We ran r²SCAN on r²SCAN+rVV10 geometries on the reaction Si-O + H2O → Si-OH + H-O of one molecule with one Si-O bond in non-crystalline silicon oxycarbide containing 9 atom % C but no H (simulation cell Si<sub>42</sub>C<sub>10</sub>O<sub>64</sub>) (at one 1.68 Å bond selected for low transition-state and product energies, attacked Si coordinated by 3 O and 1 C, leaving O by 2 Si, Si–O–Si angle 125°) (remark: barely checked against measurements; the glass is a bond-switching model; probably about 0.2 eV too low, to judge by coupled cluster on molecules) and found that its E<sub>TS</sub> (vs. free gas + empty glass) is -0.01 eV and its activation energy relative to the molecule's lowest-energy state next to the bond is 0.36 eV.

When an O vacancy with added 2 F near the interface of amorphous SiO<sub>2</sub> on amorphous InGaZnO<sub>4</sub> (model 2) (a-SiO<sub>2</sub> side of interface 1, d = 0.4 Å) is calculated with r2SCAN (remark: one site in one model; shallow levels aren't counted), the charge state stable throughout the band gap of amorphous InGaZnO<sub>4</sub> is 0.00 e.

When the reaction O-H* + Mo(MeCp)(CO)2(NO) → O-Mo(CO)2(NO)* + MeCpH (Mo(MeCp)(CO)2(NO) = dicarbonyl(methylcyclopentadienyl)(nitrosyl)molybdenum) at a full inhibitor layer of acetylacetone (enol) (bound by Hacac + OH* → C5H7O2* + H2O; 3.6 per nm²) on non-crystalline Al<sub>2</sub>O<sub>3</sub> with 7.2 surface OH groups per square nanometer (simulation cell cross-section 1.11 nm²) is calculated with rev-vdW-DF2//r²SCAN+rVV10 (remark: not checked against measurements; a surface atom is drawn up, over an unknown barrier; one patch of a glass that a learned potential made; the slab has a lower form), the E(adsorbed products) − E(separated reactants) is 2.03 eV and the overall energy change of reaction from isolated reactants to isolated products is 1.59 eV.

We ran r²SCAN+rVV10 on the etch step *WO2Cl + *Cl → WO2Cl2(g) (the W is an adatom, and takes Cl from the terrace) on W(110) with 5.3 Cl per nm² on its terrace (1.13 nm² cell) and found that its transition-state Bader charge of the reacting Cl atom is -0.60 e.

When an O atom (bonded to 1 In and 3 Zn; to 1 In and 2 Zn without the defect; 2.38 Å from the defect) at an O vacancy holding two H (charge 0; as two H on metals; the missing O was bonded to 1 In, 1 Ga and 1 Zn; nearest metals Ga at 1.8 Å, Zn at 2.2 Å, In at 2.3 Å, Zn at 2.8 Å and Ga at 3.6 Å) in amorphous-phase InGaZnO<sub>4</sub> is calculated with HSE06 on r²SCAN geometries (remark: such values missed their lab check; a learned potential made the glass; includes a lasting rearrangement of the glass), the ¹⁷O quadrupole coupling constant (C_Q) is -3.72 MHz.

We ran ωB97M-V/SMD//B3LYP-D4 on the second transition state in the aqueous cleavage of the Zr-O bond of Zr(OH)3-OSi(OH)3 (a cluster model of a silicate of Zr) by H3PO4 (3 further explicit waters, etchant at 1 mol/L, a path on which the metal first binds the new group; at this point: 2 H transfers) and found that its Zr–O(leaving group) Wiberg bond index is 0.38, its IAO partial charge of the central Zr is 1.73 e and its leaving O atom charge (IAO) is -0.93 e.

When H<sub>2</sub>* → 2 H* on Cp-precovered Ru(0001) (1.3 Cp/nm²) (cell cross-section 1.59 nm^2) is calculated with optB88-vdW//rev-vdW-DF2 (remark: not checked against measurements), the ΔE<sub>rxn</sub> (species adsorbed separately) is -0.70 eV.

We ran RPBE on LiAg2Al (Fm-3m) (remark: not checked against measurements) and found that its squared free-carrier (Drude) plasma energy is 65.5 eV².